DFT results

SOGGA predicts that Sc4Ag2ZnGa (space group R-3m) has a DOS near E_F (about ±0.2 eV) of 0.897 states/eV per atom.

LDA gives the (001) TiNbSb surface (space group P4/nmm) (film 17.6 angstroms in thickness) a DOS near E_F (about ±0.2 eV) of 0.874 states/eV per atom.

r²SCAN predicts that the (10-10) surface of Y3NiSn5 (space group P-62m) (6.6 Å film) has a DOS near E_F (about ±0.2 eV) of 0.479 states/eV per atom.

r²SCAN+rVV10 predicts that the (001) surface of CoRuP2 (space group P21/m) (5.8 Å film) (remark: doubtful) has a DOS near E_F (about ±0.2 eV) of 0.723 states/eV per atom.

vdW-DF3-opt2 gives the (100) Sr2CuO2ClBr surface (space group I4mm) (film 9.8 angstroms in thickness) a DOS near E_F (about ±0.2 eV) of 0.323 states/eV per atom.

LDA predicts that the (110) V2Pd3 surface (space group I4/mmm) (film 7.6 angstroms in thickness) has a DOS near E_F (about ±0.2 eV) of 1.189 states/eV per atom, a spin polarisation near the Fermi level of 22.68 % and a max. atomic spin moment m_s of 1.911 μ_B.

PBEsol predicts that the (100) surface of HoPtSi (space group Pnma) (3.5 Å film) has a DOS near E_F (about ±0.2 eV) of 1.581 states/eV per atom, a spin polarisation near the Fermi level of -57.51 % and a max. atomic spin moment m_s of 3.515 μ_B.

r²SCAN+rVV10 gives the (11-20) TiCuAl surface (space group P-6m2) (film 4.2 angstroms in thickness) a DOS near E_F (about ±0.2 eV) of 1.109 states/eV per atom.

MS-B86bl predicts that the (001) surface of Hf2CrN3 (space group I4/mmm) (13.1 Å film) has a DOS near E_F (about ±0.2 eV) of 0.318 states/eV per atom, a spin polarisation near the Fermi level of 11.52 % and a max. atomic spin moment m_s of 2.872 μ_B.

r²SCAN gives the (10-11) Ru4Ir surface (space group R-3m) (film 6.9 angstroms in thickness) a DOS near E_F (about ±0.2 eV) of 1.271 states/eV per atom.

PBEsol predicts that the (110) NbW5Mo4 surface (space group P4/mmm) (film 4.5 angstroms in thickness) has a DOS near E_F (about ±0.2 eV) of 0.976 states/eV per atom.

PBEsol predicts that EuAuAs (space group P6_3/mmc) (remark: doubtful) has a DOS near E_F (about ±0.2 eV) of 1.135 states/eV per atom.

vdW-DF2 gives a 2D form of TaSe2 (tantalum diselenide) (space group R-3m) (4L) a DOS near E_F (about ±0.2 eV) of 0.698 states/eV per atom.

r²SCAN+SOC predicts that the (010) TiTa2Mo surface (space group Immm) (film 9.2 angstroms in thickness) has a DOS near E_F (about ±0.2 eV) of 1.008 states/eV per atom.

r²SCAN gives a (101)-cut slab of Ti3RuZn2 (~9 Å slab cut parallel to {310} of the cubic parent structure, with Hf occupying the outermost Ti sites) a DOS near E_F (about ±0.2 eV) of 0.548 states/eV per atom, a spin polarisation near the Fermi level of -23.00 % and a max. atomic spin moment m_s of 1.197 μ_B.

LDA gives the (10-10) surface of D019 WIr3 (space group P63/mmc) (4.8 Å film) (remark: doubtful) a DOS near E_F (about ±0.2 eV) of 1.070 states/eV per atom.

HSE06 predicts that the (001) surface of Nb5GaSn2 (space group C2/c) (11.5 Å film) has a DOS near E_F (about ±0.2 eV) of 0.499 states/eV per atom.

vdW-DF-cx gives the (110) HfTe4 surface (space group P4/mcc) (film 18.4 angstroms in thickness) a DOS near E_F (about ±0.2 eV) of 0.233 states/eV per atom.

WC gives the (110) surface of PtHg (space group P4/mmm) (16.8 Å film) (remark: doubtful) a DOS near E_F (about ±0.2 eV) of 0.345 states/eV per atom.

HSE06 predicts that the (10-11) In6Al7 surface (space group R-3m) (film 14.3 angstroms in thickness) has a DOS near E_F (about ±0.2 eV) of 0.403 states/eV per atom.

HSE06 predicts that the (110) surface of Ba3Ca (space group P4/mmm) (6.8 Å film) has a DOS near E_F (about ±0.2 eV) of 1.167 states/eV per atom.

optB86b-vdW predicts that the (11-20) surface of CaPtP (space group P-6m2) (22.1 Å film) has a DOS near E_F (about ±0.2 eV) of 0.487 states/eV per atom.

PBEsol predicts that a (110)-cut slab of PdCuZnAl (~11 Å thick, outermost Al replaced by In) has a DOS near E_F (about ±0.2 eV) of 0.325 states/eV per atom.

PBEsol predicts that a (010)-cut slab of Nb3Ru (~9 Å slab cut parallel to {110} of the cubic parent structure, with V occupying the outermost Nb sites) (remark: doubtful) has a DOS near E_F (about ±0.2 eV) of 1.126 states/eV per atom.

PBEsol predicts that the (100) GdCu2Si2 surface (space group I4/mmm) (film 5.9 angstroms in thickness) (remark: doubtful) has a DOS near E_F (about ±0.2 eV) of 0.687 states/eV per atom.

r²SCAN+rVV10 predicts that PtTa2Se6 (space group C2/m) has a DOS near E_F (about ±0.2 eV) of 0.153 states/eV per atom.

HSE06 predicts that the (100) SrHfPt surface (space group P4/nmm) (film 9.3 angstroms in thickness) has a DOS near E_F (about ±0.2 eV) of 0.879 states/eV per atom.

SCAN+rVV10 predicts that the (10-10) Pt3Pd2Cu surface (space group P-3m1) (film 9.4 angstroms in thickness) has a DOS near E_F (about ±0.2 eV) of 1.434 states/eV per atom.

r²SCAN gives the (0001) CoAl3 surface (space group P6_3/mmc) (film 11.2 angstroms in thickness) a DOS near E_F (about ±0.2 eV) of 0.550 states/eV per atom.

r²SCAN+SOC gives the (11-20) LaYAsSb surface (space group R3m) (film 10.8 angstroms in thickness) a DOS near E_F (about ±0.2 eV) of 0.272 states/eV per atom.

r²SCAN predicts that Hf2Ta2NbC5 (space group I4/mmm) has a DOS near E_F (about ±0.2 eV) of 0.285 states/eV per atom.

PBEsol predicts that a (100)-cut slab of Fe10Si (~10 Å thick, outermost Fe replaced by Ru) has a DOS near E_F (about ±0.2 eV) of 1.058 states/eV per atom, a spin polarisation near the Fermi level of -2.36 % and a max. atomic spin moment m_s of 2.688 μ_B.